Computed values

V2O3F in Amm2, #38 by DFT-HSE06 => theoretical E_gap 2.02 eV